Computed values

## clean Pt(111) single-crystal surface, ordered monolayer of the thiol C4H10S (R-SH → RS* + ½ H2, R = butyl), 4.28 molecules per nm², 2 per cell
BEEF-vdW on rev-vdW-DF2 geometries results
remark: not checked against measurements
ΔE_rxn per molecule (vs uncoated surface + gas, negative if favourable): -1.25 eV
substrate work function before coating: 5.92 eV